When CuAl₃As₂Se₂ (P4̄m2, tetragonal) is calculated with DD-RSH-CAM, the calculated band gap E_g is 2.32 eV.